{"formula": "strontium cobalt nickel oxide (Sr₂CoNiO₅)", "sg": "P4/mmm, tetragonal", "xc": "SevenNet-0 (machine-learned potential)", "bulk modulus [GPa]": 99}
{"formula": "rock-salt LaSb", "sg": "Fm-3m", "case": "(001) surface, 13.1 Å film", "xc": "rev-vdW-DF2", "remark": "doubtful: it includes the strain energy of another functional's geometry", "E_surf [J/m^2]": 0.66}
{"formula": "GeO", "sg": "P4/nmm, tetragonal", "case": "isolated sheet, 1 layer", "xc": "rev-vdW-DF2", "calculated Eg^dir [eV]": 2.225}
{"formula": "barium zirconium titanium oxide (Ba₂ZrTiO₆)", "sg": "Fm3̄m, cubic", "case": "nitrogen incorporated on the oxygen sublattice (N_O), 1 in 24", "xc": "r²SCAN+D3(BJ)", "substitutional energy [eV]": 5.67}
{"formula": "MoTaV2O8", "sg": "Cm", "xc": "AM05+U", "largest single-site spin moment (m_max) [Bohr magnetons]": 1.863}
{"formula": "SiGe₇", "sg": "P4̄3m, cubic", "xc": "DFT (PBEsol)", "bulk modulus [GPa]": 72}
{"formula": "HfZrO4", "sg": "I41/a", "case": "(110) surface, 3.6 Å film", "xc": "RPBE", "ionization energy [eV]": 5.85}
{"formula": "indium iron oxide (InFe₃O₆)", "sg": "R3, rhombohedral", "case": "manganese incorporated on the iron sublattice (Mn_Fe) (site 3 of 3), 1 in 12", "xc": "DFT (PBEsol)", "remark": "doubtful", "substitutional energy [eV]": -1.26}
{"formula": "Zr₂CN", "sg": "R3̄m, rhombohedral", "case": "boron incorporated on the carbon sublattice (B_C), 14.3% B", "xc": "DFT (PBE)", "average DOS within approximately ±0.4 eV of the Fermi level [states/eV per atom]": 0.251}
{"formula": "titanium tantalum carbide (TiTaC₂)", "sg": "R3̄m, rhombohedral", "case": "(112̄0) face, 7.7 Å film", "xc": "DFT (PBE)", "work function φ [eV]": 3.99}
{"formula": "NaScNCl", "sg": "R3m", "case": "neutral Sc-on-Na antisite, 52-atom cell, from the pure elements", "xc": "DFT (PBEsol)", "ΔEf [eV]": 0.28}
{"formula": "stishovite (SiO2)", "sg": "P42/mnm", "case": "neutral Si vacancy, 48-atom cell", "xc": "mBJ", "total spin magnetic moment of the cell [Bohr magnetons]": 4, "largest single-site spin moment (m_max) [Bohr magnetons]": 0.650}
{"formula": "Pb₂Sn₄S₃Se₃", "sg": "Pm, monoclinic", "case": "neutral sulfur-on-tin antisite defect (S_Sn) (site 4 of 4), 24-atom cell, from the pure elements", "xc": "MS2", "remark": "doubtful: it includes the strain energy of another functional's geometry", "ΔEf [eV]": 2.08}
{"formula": "Hf₂SnGeO₈", "sg": "Immm, orthorhombic", "xc": "SevenNet-0+D3(BJ) (machine-learned potential)", "mean atomic volume [Å3/atom]": 11.7}
{"formula": "Co-Au compound Co₃Au", "sg": "Pm3̄m, cubic", "xc": "LAK", "remark": "doubtful: it includes the strain energy of another functional's geometry", "mixing energy relative to Au and Co in the Fm3̄m structure [meV/atom]": 125.1}
{"formula": "Fe-Co-Ni compound Fe₂Co₃Ni₃", "sg": "P4mm, tetragonal", "case": "ruthenium incorporated on the iron sublattice (Ru_Fe) (next to 4 Co and 8 Ni), 25% Ru", "xc": "DFT (PBEsol)", "lattice parameter a [Å]": 3.504, "lattice parameter c [Å]": 6.994, "mean dopant–neighbour distance over the 12 closest atoms [Å]": 2.487, "volume change per atom [%]": 1.525}
{"formula": "Ta5NbC3N3", "sg": "Imm2", "case": "neutral N vacancy (next to 5 Ta), 36-atom cell, from the pure elements", "xc": "DFT (PBE)", "remark": "doubtful: it includes the strain energy of another functional's geometry", "ΔEf [eV]": 2.69}
{"formula": "Pd-Cd-Hg-Al compound PdCdHgAl", "sg": "Pm, monoclinic", "xc": "DFT (r2SCAN)", "remark": "doubtful: it includes the strain energy of another functional's geometry", "mixing energy relative to PdCd₂Al and PdHg₂Al in the Pm structure [meV/atom]": -8.847}
{"formula": "Hg₃BiSbS₂Cl₈", "sg": "Cm, monoclinic", "xc": "r²SCAN+D3(BJ)", "heat of formation [eV/atom]": -0.90}
{"formula": "Fe", "case": "thin film exposing the (111) face, about 12 Å thick, with Mo for the outermost Fe", "xc": "DFT (PBEsol)", "remark": "doubtful", "work function φ [eV]": 3.65}
{"formula": "SnSi₂CGe₂", "sg": "Imm2, orthorhombic", "case": "(100) face, 5.4 Å film", "xc": "PET-OMat-S (machine-learned potential)", "E_surf [J/m^2]": 0.64}
{"formula": "TiSi₃O₈", "sg": "Cmmm, orthorhombic", "case": "neutral oxygen monovacancy (V_O) (site 2 of 3), 24-atom cell, from the pure elements", "xc": "SevenNet-l3i5 (machine-learned potential)", "ΔEf [eV]": 5.35}
{"formula": "indium gallium oxide (InGaO₃)", "sg": "R3̄, rhombohedral", "case": "neutral oxygen self-interstitial (Oᵢ), 40-atom cell, from the pure elements", "xc": "MACE-MPA-0+D3(BJ) (machine-learned potential)", "ΔEf [eV]": 1.96}
{"formula": "Na₂AlInSi₄O₁₂", "sg": "C2, monoclinic", "xc": "PBE+D3", "remark": "doubtful: it includes the strain energy of another functional's geometry", "mixing energy relative to NaInSi₂O₆ and NaAlSi₂O₆ in the C2/c structure [meV/atom]": 4.919}